1. bare (001) surface of C54-TiSi2, Br atom (bonded to Ti of the surface; one of 2 alike) of reacted SiBr4 (split into Br2Si (on Si and Ti) and 2 × Br (on Ti)), adsorbate coverage of 0.64 per nm²: RPBE ΔSCF on r2SCAN+rVV10 geometries (remark: its lab check passed, but had no case like this; the thin slab distorts; the surface is metastable, as it has a lower form; other products may be lower) BE(Br 3d5/2) relative to the Fermi edge with single-line experimental calibration 68.40 eV
2. clean Si(111)-(2×2) adatom–rest-atom surface, Br atom (bonded to Si of the surface) of reacted HBr (split into Br (on Si) and H (on Si)), adsorbate coverage of 0.65 per nm²: HSE06 ΔSCF on r2SCAN+rVV10 geometries (remark: its lab check passed, but had no case like this; the real surface's full reconstruction is left out; other products may be lower) Br 3d5/2 binding energy (referenced to the vacuum level of the adsorbate-free surface, calibrated to one measured line) 73.84 eV